DFT results

[optB88-vdW//r²SCAN+rVV10] bare (110) face of molybdenum, reaction MoF6 → MoF5* + F* at a full inhibitor layer of acetic acid (bound by AcOH → C2H3O* + O* + ½ H2; 3.9 per nm²), 1.54 nm² cell (remark: not checked against measurements; from a constrained structure, not a true saddle): ΔE‡ relative to the separated reactants = -0.99 eV, transition-state energy difference between the inhibited and uninhibited surfaces (inhibited − uninhibited, each at its best site) = 1.76 eV
[rev-vdW-DF2//r²SCAN+rVV10] bare (111) face of platinum, reaction HfCl4 → HfCl3* + Cl* at a full inhibitor layer of pyridine (bound by pyridine → C5H4N* + ½ H2; 4.2 per nm²), less one molecule per cell,, 1.67 nm² cell (remark: not checked against measurements; the inhibitors move aside, over an unknown barrier; the top may be a constrained point on the way into the layer): ΔE‡ relative to the separated reactants = -0.29 eV, transition-state energy difference between the inhibited and uninhibited surfaces (inhibited − uninhibited, each at its best site) = 0.92 eV
[HSE06-D3(BJ)//r²SCAN+rVV10] a-InGaZnO₄ with a surface OH coverage of 6.9 per nm², reaction O-H* + Ru(tmm)(CO)3 → O-Ru(CO)3(tmm·H)* (Ru(tmm)(CO)3 = tricarbonyl(trimethylenemethane)ruthenium) at a full inhibitor layer of aniline (bound by aniline + OH* → C6H6N* + H2O; 4.3 per nm²), less one molecule per cell,, 1.16 nm² cell (remark: not checked against measurements; one patch of a glass that a learned potential made; the slab has a lower form): ΔE‡ relative to the separated reactants = 1.60 eV, barrier height measured from the adsorbed state = 2.31 eV, transition-state energy difference between the inhibited and uninhibited surfaces (inhibited − uninhibited, each at its best site) = 1.25 eV
[optB88-vdW//r²SCAN+rVV10] bare (110) face of tungsten, reaction MoO2(acac)2 → C10H13MoO6* + H* (by C-H scission; MoO2(acac)2 = bis(acetylacetonato)dioxomolybdenum) at a full inhibitor layer of acetic acid (bound by AcOH → C2H3O2* + ½ H2; 7.4 per nm²), 1.48 nm² cell (remark: not checked against measurements; from a constrained structure, not a true saddle; the inhibitors move aside, over an unknown barrier): ΔE‡ relative to the separated reactants = 3.12 eV, barrier height measured from the adsorbed state = 4.13 eV, transition-state energy difference between the inhibited and uninhibited surfaces (inhibited − uninhibited, each at its best site) = 8.30 eV
[rev-vdW-DF2//r²SCAN+rVV10] bare TiN(100), reaction [C4H9S]* + RuCpEt(CO)2 → [C4H9S]Ru(C5H5)Et(CO)* + CO (RuCpEt(CO)2 = dicarbonyl(cyclopentadienyl)(ethyl)ruthenium) at a full inhibitor layer of butanethiol (bound by BuSH → C4H9S* + ½ H2; 5.6 per nm²), less one molecule per cell,, 1.78 nm² cell (remark: not checked against measurements; a higher saddle may lie on the way; from a constrained structure, not a true saddle; the reference layer relaxed to a lower form): ΔE‡ relative to the separated reactants = 3.08 eV
[HSE06-D3(BJ)//r²SCAN+rVV10] amorphous Si₃N₄ film surface with NH₂ and NH site densities of 4.3 and 4.3 nm⁻², respectively, reaction N-H* + Hf(NMe2)4 → N-Hf(NMe2)3* + HNMe2 (Hf(NMe2)4 = tetrakis(dimethylamido)hafnium) at a full inhibitor layer of 1,2-ethanedithiol (bound by ethanedithiol + NH2* → C2H5S2* + NH3; 3.4 per nm²), 1.16 nm² cell (remark: not checked against measurements; an unconfirmed saddle; its edge-sharing tetrahedra may be unusually reactive; one patch of a glass that a learned potential made; the reference layer relaxed to a lower form; the slab has a lower form): ΔE‡ relative to the separated reactants = 1.32 eV, barrier height measured from the adsorbed state = 2.16 eV, transition-state energy difference between the inhibited and uninhibited surfaces (inhibited − uninhibited, each at its best site) = 2.24 eV
[optB88-vdW//r²SCAN+rVV10] bare (111) face of copper, reaction Ru(dmpd)2 → C14H21Ru* + H* (by C-H scission; Ru(dmpd)2 = bis(2,4-dimethylpentadienyl)ruthenium) at a full inhibitor layer of butanethiol (bound by BuSH → C4H9S* + ½ H2; 6.1 per nm²), 1.48 nm² cell (remark: not checked against measurements; a surface atom is drawn up, over an unknown barrier; from a constrained structure, not a true saddle): ΔE‡ relative to the separated reactants = 4.26 eV, barrier height measured from the adsorbed state = 4.87 eV, transition-state energy difference between the inhibited and uninhibited surfaces (inhibited − uninhibited, each at its best site) = 3.89 eV
[r²SCAN+rVV10] a-WO₃ surface (4.1 OH nm⁻²) representing the native oxide of tungsten, reaction O-[C5H13O2Si]* + MoCl5 → O-MoCl4* + [C5H13O2Si]Cl at a full inhibitor layer of trimethoxy(propyl)silane (bound by Si(nPr)(OMe)3 + H* → SiC5H13O2* + CH4O; 2.0 per nm²), less one molecule per cell,, 1.46 nm² cell (remark: not checked against measurements; an unconfirmed saddle; one patch of a glass that a learned potential made): ΔE‡ relative to the separated reactants = 0.49 eV, barrier height measured from the adsorbed state = 1.43 eV
[rev-vdW-DF2//r²SCAN+rVV10] bare Ru(0001), reaction [C4H6O2]H* + RuO4 → [C4H6O2]ORuO2(OH)* at a full inhibitor layer of butanoic acid (bound by nPrCOOH → C4H7O2* + ½ H2; 6.3 per nm²), less one molecule per cell,, 1.57 nm² cell (remark: not checked against measurements; an unconfirmed saddle): ΔE‡ relative to the separated reactants = 0.68 eV
[rev-vdW-DF2//r²SCAN+rVV10] a-HfO₂ with a surface OH coverage of 6.7 per nm², reaction O-H* + MoO2Cl2 → O-MoO2Cl* + HCl at a full inhibitor layer of bis(dimethylamino)dimethylsilane (bound by SiMe2(NMe2)2 + H* → SiC4H12N* + C2H7N; 1.7 per nm²), less one molecule per cell,, 1.19 nm² cell (remark: not checked against measurements; a lower path may exist; from a constrained structure, not a true saddle; includes a rearrangement of the surface; one patch of a glass that a learned potential made; the top may be a constrained point on the way into the layer): ΔE‡ relative to the separated reactants = -0.54 eV, transition-state energy difference between the inhibited and uninhibited surfaces (inhibited − uninhibited, each at its best site) = 0.26 eV
[rev-vdW-DF2//r²SCAN+rVV10] methylated amorphous SiO₂ as a model for SiOCH, with 2.8 Si–CH₃ nm⁻² and 1.4 OH nm⁻², reaction OH* + Si(OH)(OtBu)3 → C12H27O4Si* + H2O (Si(OH)(OtBu)3 = tris(tert-butoxy)(hydroxy)silane) at a full inhibitor layer of (dimethylamino)trimethylsilane (bound by SiMe3(NMe2) + H* → SiC3H9* + C2H7N; 0.7 per nm²), 1.45 nm² cell (remark: not checked against measurements; one patch of a glass that a learned potential made; the slab may have a lower form): ΔE‡ relative to the separated reactants = 0.93 eV, barrier height measured from the adsorbed state = 1.80 eV, transition-state energy difference between the inhibited and uninhibited surfaces (inhibited − uninhibited, each at its best site) = 0.45 eV, ΔE_r for forming the adsorbed products from the non-interacting reactants = 0.65 eV, reaction energy including product desorption, relative to the separated reactants = 0.37 eV
[r²SCAN+rVV10] clean NiSi(010) (Pnma setting, b the shortest axis), reaction Hf(NMe2)4 → C8H23HfN4* + H* (by C-H scission; Hf(NMe2)4 = tetrakis(dimethylamido)hafnium) at a full inhibitor layer of butanethiol (bound by BuSH → C4H9S* + H*; 4.4 per nm²), less one molecule per cell,, 1.13 nm² cell (remark: not checked against measurements; the inhibitors move aside, over an unknown barrier; the reference layer relaxed to a lower form; the slab has a lower form): ΔE‡ relative to the separated reactants = 1.24 eV, transition-state energy difference between the inhibited and uninhibited surfaces (inhibited − uninhibited, each at its best site) = 3.67 eV
[optB88-vdW//r²SCAN+rVV10] bare TaN(100), cubic phase, distorted, reaction MoO2Cl2 → MoOCl2* + O* at a full inhibitor layer of aniline (bound by aniline → C6H6N* + ½ H2; 3.9 per nm²), 1.54 nm² cell (remark: not checked against measurements; from a constrained structure, not a true saddle; its electronic state is in doubt; other bonds change too; the ideal slab's distortion is peculiar to this cell): ΔE‡ relative to the separated reactants = -0.91 eV, transition-state energy difference between the inhibited and uninhibited surfaces (inhibited − uninhibited, each at its best site) = 3.90 eV
[rev-vdW-DF2//r²SCAN+rVV10] bare (111) face of rhodium, reaction Hf(NMe2)4 → Hf(NMe2)3* + NMe2* (Hf(NMe2)4 = tetrakis(dimethylamido)hafnium) at a full inhibitor layer of (dimethylamino)trimethylsilane (bound by SiMe3(NMe2) → SiC5H14N* + ½ H2; 2.0 per nm²), 0.99 nm² cell (remark: not checked against measurements; a surface atom is drawn up, over an unknown barrier; from a constrained structure, not a true saddle; its electronic state is in doubt; r2SCAN+rVV10's magnetism here may be an artefact): ΔE‡ relative to the separated reactants = 3.17 eV, barrier height measured from the adsorbed state = 4.04 eV, transition-state energy difference between the inhibited and uninhibited surfaces (inhibited − uninhibited, each at its best site) = 5.67 eV
[optB88-vdW//r²SCAN+rVV10] native oxide of Co metal (wurtzite CoO(0001) model, 5.7 bridging OH groups per nm²), reaction C3H9Si* + H2 → C3H10Si + H* at a full inhibitor layer of (dimethylamino)trimethylsilane (bound by SiMe3(NMe2) + H* → SiC3H9* + C2H7N; 2.8 per nm²), 1.40 nm² cell (remark: r2SCAN+rVV10 missed its lab check on layers' densities and losses; this method nearly closes the oxide's gap): ΔE‡ relative to the separated reactants = 1.39 eV, largest barrier from any local minimum along the path = 1.24 eV, ΔE_r for forming the adsorbed products from the non-interacting reactants = 0.93 eV, reaction energy including product desorption, relative to the separated reactants = 1.78 eV, E_des of the gaseous product = 0.85 eV
[r²SCAN+rVV10] amorphous Al2O3 with 7.2 OH per nm², reaction O-H* + Si(nPr)Cl3 → O-Si(nPr)Cl2* + HCl (Si(nPr)Cl3 = trichloro(propyl)silane), 1.11 nm² cell (remark: this method missed its lab check on barriers; a lower path may exist; an adduct forms first, over the path's highest saddle; one patch of a glass that a learned potential made; other bonds change too; the slab has a lower form): transition-state energy (relative to the separated reactants, after an earlier step) = -0.78 eV
[r²SCAN+rVV10] model ruthenium native oxide, disordered RuO₂ on Ru(0001), OH density 3.8 per nm², reaction Ru(EtCp)2 → C14H17Ru* + H* (by C-H scission, and then H2O leaves to the gas; Ru(EtCp)2 = bis(ethylcyclopentadienyl)ruthenium) at a full inhibitor layer of pyridine (bound by pyridine → pyridine*; 1.9 per nm²), less one molecule per cell,, 1.57 nm² cell (remark: not checked against measurements; a higher saddle may lie on the way; an unconfirmed saddle; one patch of a glass that a learned potential made): ΔE‡ relative to the separated reactants = -0.21 eV, barrier height measured from the adsorbed state = 1.22 eV, transition-state energy difference between the inhibited and uninhibited surfaces (inhibited − uninhibited, each at its best site) = 0.21 eV
[HSE06-D3(BJ)//r²SCAN+rVV10] amorphous MoO₃ with an OH density of 4.1 nm⁻², as a model of native Mo oxide, reaction O-H* + MoO2Cl2 → O-MoO2Cl* + HCl at a full inhibitor layer of ethanol (bound by EtOH + OH* → C2H5O* + H2O; 3.4 per nm²), 1.46 nm² cell (remark: not checked against measurements; from a constrained structure, not a true saddle; one patch of a glass that a learned potential made): ΔE‡ relative to the separated reactants = 0.40 eV, barrier height measured from the adsorbed state = 1.24 eV, transition-state energy difference between the inhibited and uninhibited surfaces (inhibited − uninhibited, each at its best site) = 0.14 eV
[optB88-vdW//r²SCAN+rVV10] GaN(0001) surface terminated by OH on three quarters of the top Ga and by H₂O on the remaining quarter, reaction O-H* + MoO2Cl2 → O-MoO2Cl* + HCl, 1.05 nm² cell (remark: r2SCAN+rVV10 missed its lab check on barriers; a lower path may exist; other bonds change too; the polar slab has an unscreened field; the slab has a lower form): ΔE‡ relative to the separated reactants = -0.24 eV
[optB88-vdW//r²SCAN+rVV10] hydroxylated monoclinic ZrO₂(1̄11) facet bearing 4.5 bridging OH groups per square nanometer, reaction Ru(tmm)(CO)3 → Ru(tmm)(CO)2* + CO (Ru(tmm)(CO)3 = tricarbonyl(trimethylenemethane)ruthenium) at a full inhibitor layer of ethanol (bound by EtOH + OH* → C2H5O* + H2O; 4.5 per nm²), 1.33 nm² cell (remark: not checked against measurements; a higher saddle may lie on the way; from a constrained structure, not a true saddle; the constraint may raise the top): ΔE‡ relative to the separated reactants = 2.75 eV, barrier height measured from the adsorbed state = 3.42 eV, transition-state energy difference between the inhibited and uninhibited surfaces (inhibited − uninhibited, each at its best site) = 2.12 eV
[rev-vdW-DF2//r²SCAN+rVV10] bare (110) face of tantalum, reaction [C6H5N]H* + HfCl4 → [C6H5N]HfCl3* + HCl at a full inhibitor layer of aniline (bound by aniline → C6H6N* + ½ H2; 2.4 per nm²), 1.23 nm² cell (remark: not checked against measurements): ΔE‡ relative to the separated reactants = 0.49 eV, barrier height measured from the adsorbed state = 1.26 eV, reaction energy including product desorption, relative to the separated reactants = -0.19 eV